HSE06 gives MgHg<sub>2</sub>Zn<sub>3</sub>S<sub>6</sub> (space group P3m1, No. 156) (at 2 GPa) a change in volume of -2.858 %.
SCAN gives TaMo<sub>2</sub> (space group Cmcm, No. 63) (at the lattice parameters of WMo<sub>2</sub>) a density of states within about 0.2 eV of the Fermi level of 0.465 states/eV per atom.
PBEsol predicts that MgSc<sub>2</sub>SeS<sub>2</sub>Te (space group P1, No. 1) has an electron effective mass of 1.33 m_e.
PBEsol gives Na2InPS4 (space group I-42m) a mean electronic relative permittivity of 5.688, a long-wavelength refractive index (mean over directions) of 2.385 and a birefringence (extraordinary less ordinary index) of 0.213.
HSE06 gives SrLaAgAl (space group F-43m) a bulk modulus of 41 GPa.
PBEsol predicts that MgZr<sub>3</sub>N (space group Pmmm, No. 47) (-3.6% biaxial strain in (100), no Poisson relaxation) has a lowest optical phonon at the zone centre (negative if imaginary) of 145.5 cm⁻¹.
rSCAN gives CsZnAs (space group P4/nmm, No. 129) a volume of 29 Å³/atom.
PET-OMAD-S (machine-learned potential) gives Sc<sub>2</sub>CSe (space group P6<sub>3</sub>/mmc, No. 194) an elastic constant C44 of 90.85 GPa, a Poisson's ratio (Hill average) of 0.203, a longitudinal speed of sound in a polycrystal of 6.918 km/s, a transverse speed of sound in a polycrystal of 4.224 km/s and an elastic Debye temperature of 552.7 K.
N12 predicts that RbYRuH<sub>6</sub> (space group F-43m, No. 216) has a volume of 11 Å³/atom.
HSE06+D3 gives C3BrN (space group P21/m) a calculated smallest direct gap of 4.885 eV.
LAK predicts that Zr3MoRu2 (space group P4/mmm) has a density of states within about 0.2 eV of the Fermi level of 0.649 states/eV per atom.
rev-vdW-DF2 gives Ge<sub>6</sub>Se<sub>2</sub>Te<sub>3</sub>S (space group C2, No. 5) a volume of 26 Å³/atom.
SG4 predicts that Pt<sub>6</sub>Zn<sub>2</sub>N (space group P4/mmm, No. 123) (at the lattice parameters of Ni<sub>6</sub>Zn<sub>2</sub>N) has a density of states within about 0.2 eV of the Fermi level of 0.330 states/eV per atom.
PBEsol gives HfNbZnC (space group P-3m1) a lowest optical phonon at the zone centre (negative if imaginary) of 52.08 cm⁻¹, a resistivity from phonons at 300 K (in the basal plane) of 61.71 μΩ cm, a resistivity from phonons at 300 K (along c) of 140.4 μΩ cm, an electron-phonon coupling constant λ of 0.925 and an electrons' mean free path at 300 K of 2.370 nm.
HSE06 predicts that Fr<sub>2</sub>MoAgI<sub>6</sub> (space group Fm-3m, No. 225) (remark: without LO-TO splitting) has a highest zone-center phonon of 173 cm-1.
r²SCAN gives Cs<sub>3</sub>NbO<sub>4</sub> (space group Imm2, No. 44) a lowest optical phonon at the zone centre (negative if imaginary) of -40.86 cm⁻¹.
PBEsol predicts that PtPd<sub>2</sub>Cu (space group P4/mmm, No. 123) (remark: without LO-TO splitting) has a highest zone-center phonon of 235 cm-1.
PBEsol+DMFT predicts that Mo2TiWS8 (space group P-6m2, hexagonal) has a largest lasting moment of a d shell in the paramagnet of 0.048 μB, a largest instantaneous moment of a d shell of 1.731 μB and a mass enhancement of the quasiparticles of 1.073.
r²SCAN predicts that ScRu<sub>2</sub>P<sub>2</sub> (space group I4/mmm, No. 139) has a volume of 15 Å³/atom.
PBEsol gives Sc<sub>2</sub>NbVO<sub>7</sub> (space group Cm, No. 8) a lowest optical phonon at the zone centre (negative if imaginary) of 88.45 cm⁻¹.
LDA gives CuPt-ordered GaAlAs2 (space group R3m) a calculated band gap of 0.9 eV.
HSE06 predicts that Cs2Li4Br5Cl (space group I-42m) has a volume of 29 Å³/atom.
PBEsol gives TiNbMoSi<sub>6</sub> (space group P2, No. 3) a resistivity at 300 K of 30 μΩ cm.
PET-OMat-S (machine-learned potential) predicts that Mg2SSe (space group I-42d) has a volume of 25 Å³/atom.
MACE-MPA-0 (machine-learned potential) gives Na<sub>2</sub>LiInBr<sub>2</sub>Cl<sub>4</sub> (space group P1, No. 1) a formation energy of -1.6 eV/atom.
r²SCAN gives WPd2 (space group Immm) (remark: without LO-TO splitting) a highest zone-center phonon of 224 cm-1.
PET-OMat-S (machine-learned potential) predicts that In<sub>3</sub>Ga<sub>2</sub>PAs<sub>4</sub> (space group Imm2, No. 44) has a bulk modulus of 54 GPa.
DD-r2SCANH predicts that Cs3TaS2Se2 (space group Fmm2) (+2% biaxial strain in the (001) plane, other dimensions held) has a calculated band gap of 4.6 eV.
evGW0@r2SCAN predicts that Sr<sub>2</sub>Sc<sub>2</sub>O<sub>5</sub> (space group C2/m, No. 12) (at 10 GPa) has a calculated band gap of 5.4 eV.
PET-MAD-S 1.6 (machine-learned potential) gives CaPb<sub>3</sub>Se<sub>4</sub> (space group Cmmm, No. 65) a lowest optical phonon at the zone centre (negative if imaginary) of 37.78 cm⁻¹.
r²SCAN predicts that GaAl<sub>4</sub>As<sub>4</sub>Sb (space group Imm2, No. 44) (remark: without LO-TO splitting) has a highest zone-center phonon of 382 cm-1.
PET-OMat-S (machine-learned potential) gives NaAlSe<sub>2</sub> (space group P-3m1, No. 164) a lowest optical phonon at the zone centre (negative if imaginary) of 112.2 cm⁻¹, a mean lattice thermal conductivity at 300 K of 3.557 W/(m K), a lattice thermal conductivity across the c axis at 300 K of 4.348 W/(m K), a lattice thermal conductivity along the c axis at 300 K of 1.973 W/(m K) and a mean lattice thermal conductivity at 300 K with a single isotope of each element of 3.604 W/(m K).